DFT results

BeZn3S3Se [P3m1] was studied in PBEsol, where its cell length a equals 3.739 Å, its c equals 12.37 Å, its crystallographic density Dx equals 4.216 g/cc, its nearest-neighbor distance averaged over all atoms equals 2.277 Å and its minimum interatomic distance equals 2.228 Å.
Within PBEsol, Ag incorporated on the Cu sublattice in Cu3Sn [P6_3/mmc, No. 194] (1 in 18) is found to have a cell length a of 5.502 Å, a c of 4.288 Å, a mean dopant–neighbour distance over the 12 closest atoms of 2.748 Å and a volumetric strain based on volume per atom of 1.909 %.